First-principles data

optB86b-vdW run on Li3MgCd2Sb3 (Imm2) finished: net magnetization = 0.0 Bohr magnetons per atom
r2SCAN run on Rh2BeH2 (I4/mmm) finished: net magnetization = 0.0 Bohr magnetons per atom
PBE run on ZrSeI2 (C2/m) finished: net magnetization = 0.0 Bohr magnetons per atom
r2SCAN run on TaMo2 (I4/mmm) finished: net magnetization = 0.0 Bohr magnetons per atom
r2SCAN run on Cs4Rb2(O2)3 (Immm) finished: net magnetization = 0.0 Bohr magnetons per atom
r2SCAN run on AgLuS2 (P-3m1) finished: net magnetization = 0.0 Bohr magnetons per atom
HSE06 run on barium tellurite (R3m) finished: net magnetization = 0.0 Bohr magnetons per atom
PBEsol run on LiMoCrAl5 (P4/mmm) finished: net magnetization = 0.0 Bohr magnetons per atom
r2SCAN run on Nb3As2Se5 (P42/mnm) finished: net magnetization = 0.0 Bohr magnetons per atom
r2SCAN+D4 run on Y4O5Cl2 (R-3m) finished: net magnetization = 0.0 Bohr magnetons per atom
PBE run on TiVNiBe3 (R3m) finished: net magnetization = 0.4 Bohr magnetons per atom
rev-vdW-DF2 run on NaNb2O4Br3 (Cmm2) finished: net magnetization = 0.0 Bohr magnetons per atom
r2SCAN run on rhodium triphosphide (R-3c) finished: net magnetization = 0.0 Bohr magnetons per atom
r2SCAN run on Ti3NiB4 (Pmmm) finished: net magnetization = 0.0 Bohr magnetons per atom
HSE06 run on cristobalite-type boron phosphate (I-4) finished: net magnetization = 0.0 Bohr magnetons per atom
r2SCAN run on TaNiB2 (Pnma) finished: net magnetization = 0.0 Bohr magnetons per atom